Calculated properties

formula	system	functional	remark	result
BCl* dissociation to B* and Cl* on the Mo(111) surface	-	harmonic transition-state theory on RPBE//rev-vdW-DF2	the saddle has no imaginary mode on a rigid slab; the saddle is mainly another motion than the bond's breaking	log10 of the forward rate constant in s⁻¹ at 200 °C 12.0; log10 of the forward rate constant in s⁻¹ at 300 °C 12.0; log10 of the forward rate constant in s⁻¹ at 400 °C 12.1; common logarithm of the rate constant of the back reaction in s⁻¹ per site, at 300 °C and unit coverages 4.5
the reaction Ti(NH)F* → Ti(HF)N* on N/Ti-terminated TiN(100)	-	harmonic transition-state theory on rev-vdW-DF2	this method missed its lab check on barriers; probably too high; no saddle, and the path may rise further; a reactant or product has no intact minimum	log10 of the forward rate constant in s⁻¹ at 200 °C -15.1; log10 of the forward rate constant in s⁻¹ at 300 °C -10.0; log10 of the forward rate constant in s⁻¹ at 400 °C -6.3
*N(CH<sub>3</sub>)<sub>3</sub> + *O → *CH<sub>3</sub>N(CH<sub>2</sub>)CH<sub>3</sub> + *OH on W(110)	-	harmonic transition-state theory on optB88-vdW//rev-vdW-DF2	the same calculation in rev-vdW-DF2 missed its lab check on barriers	common logarithm of the rate constant of the forward reaction in s⁻¹ per site, at 200 °C and unit coverages -2.1; common logarithm of the rate constant of the forward reaction in s⁻¹ per site, at 300 °C and unit coverages 0.4; common logarithm of the rate constant of the forward reaction in s⁻¹ per site, at 400 °C and unit coverages 2.2; common logarithm of the rate constant of the back reaction in s⁻¹ per site, at 300 °C and unit coverages 5.2
the reaction CH3C(CH2)OH* → CH3C(CH)OH* + H* on Co/Si-terminated CoSi2(110)	-	harmonic transition-state theory on r2SCAN+rVV10//rev-vdW-DF2	the same calculation in rev-vdW-DF2 missed its lab check on barriers	log10 of the forward rate constant in s⁻¹ at 200 °C 6.0; log10 of the forward rate constant in s⁻¹ at 300 °C 7.5; log10 of the forward rate constant in s⁻¹ at 400 °C 8.5; common logarithm of the rate constant of the back reaction in s⁻¹ per site, at 300 °C and unit coverages 6.0; log10 of the fraction of gas-phase collisions with the surface that lead to reaction at 300 °C 0.0
reaction Al(CH3CH(CH2)CH3)2(EtCp)* → Al(CH3CH(CH2)CH3)(EtCp)* + CH3CH(CH2)CH3* on Al-terminated RuAl(100)	-	harmonic transition-state theory on RPBE//rev-vdW-DF2	-	log10 of the forward rate constant in s⁻¹ at 200 °C 4.9; log10 of the forward rate constant in s⁻¹ at 300 °C 6.1; log10 of the forward rate constant in s⁻¹ at 400 °C 6.9; common logarithm of the rate constant of the back reaction in s⁻¹ per site, at 300 °C and unit coverages 5.0; log10 of the fraction of gas-phase collisions with the surface that lead to reaction at 300 °C -14.6
H loss from adsorbed Ir(CH<sub>2</sub>CHCH<sub>2</sub>)<sub>3</sub> to give Ir(CH<sub>2</sub>CHCH<sub>2</sub>)<sub>2</sub>(CH<sub>2</sub>CHCH)* and H* on the Al/Ir termination of IrAl(110) after preadsorption of 2.8 CH<sub>2</sub>CHCH<sub>2</sub>/nm²	1.79 nm² cell	harmonic transition-state theory on RPBE//rev-vdW-DF2	may be too fast, as any rise to the separated fragments isn't counted; the reactant is unbound in this method, so this means little	log10 of the forward rate constant in s⁻¹ at 200 °C -0.1; log10 of the forward rate constant in s⁻¹ at 300 °C 2.0; log10 of the forward rate constant in s⁻¹ at 400 °C 3.5
IrCl3(a) + SiCl3(a) → IrCl2(a) + SiCl4(a) step at the silicon-terminated (011) plane of IrSi (indexed with b < a < c)	-	harmonic transition-state theory on RPBE//rev-vdW-DF2	a bond is so stretched that an adsorbate may be little more than its pieces; the barrier may be far too high, as the path may not begin at the reactant's lowest pose; the path may not begin at the reactant's pose; further bonds break past the saddle	common logarithm of the rate constant of the forward reaction in s⁻¹ per site, at 200 °C and unit coverages -6.3; common logarithm of the rate constant of the forward reaction in s⁻¹ per site, at 300 °C and unit coverages -3.1; common logarithm of the rate constant of the forward reaction in s⁻¹ per site, at 400 °C and unit coverages -0.8
the reaction Rh(C2H4)2(acac)* + O* → Rh(CH3C(O)CHC(CH2)O)(C2H4)2* + OH* on Rh(211)	acac: acetylacetonate	harmonic transition-state theory on rev-vdW-DF2	this method missed its lab check on barriers	common logarithm of the rate constant of the forward reaction in s⁻¹ per site, at 200 °C and unit coverages 3.9; common logarithm of the rate constant of the forward reaction in s⁻¹ per site, at 300 °C and unit coverages 5.4; common logarithm of the rate constant of the forward reaction in s⁻¹ per site, at 400 °C and unit coverages 6.4; common logarithm of the rate constant of the back reaction in s⁻¹ per site, at 300 °C and unit coverages -8.4